Simulation summary

| formula | space group | functional | stiffness coefficient c44 [GPa] | stiffness coefficient c55 [GPa] | stiffness coefficient c66 [GPa] |
|---|---|---|---|---|---|
| orthorhombic Sr₄Ag₃In | Pmm2 | DFT-r2SCAN | 17.6 | 14.2 | 19.7 |